Cu2O(100) with 5.6 bridging OH per nm² (a model of copper's native oxide) versus amorphous SiO2 with 4.1 OH per nm², initial uptake of tricarbonyl(trimethylenemethane)ruthenium after the inhibitor acetic acid (100 Pa; a layer with a one-molecule gap in each cell wherever it stays), precursor at 10 Pa | transition-state theory on optB88-vdW//r2SCAN+rVV10 (no better than guessing on published processes) (remark: r2SCAN+rVV10 missed its lab check on sticking probabilities; first steps on ideal surfaces, not a film's selectivity; one patch of a glass that a learned potential made; the limits are for a further step that takes 1 s or no time; the reference surface relaxed to a lower form; the slab has a lower form; this approach missed its lab check on selectivity; uptake on oxidised Cu is rough) | log₁₀ of uptake rate on oxidized Cu over SiO2 (lower limit, 150 °C): -9.3 | upper limit of lg(R_Cu,ox/R_SiO2) at T = 150 °C: -8.0